Computed values

| formula | symmetry | case | theory | result |
|---|---|---|---|---|
| rutile GeO2 | P42/mnm | +1.5% biaxial strain in the (110) plane | MACE-MPA-0 (machine-learned potential) | energy relative to the unstrained cell 7.618 meV/atom; mean in-plane stress, positive in tension 8.120 GPa |
| orthorhombic PdTiZrSi3 | Amm2, orthorhombic | - | PET-OMat-S (machine-learned potential) | volume 16.0 Å³/atom |
| open-framework Si (Si24) | - | - | PET-OMat-S (machine-learned potential) | energy relative to the I-43m structure 5.48 meV/atom |
| SnSi3Ge4 | P-4m2 | -0.8% uniaxial strain along [001] | r2SCAN meta-GGA | hole mass (harmonic mean over directions) 0.129 m_e; energy relative to the unstrained cell 0.476 meV/atom; uniaxial stress, positive in tension -0.830 GPa |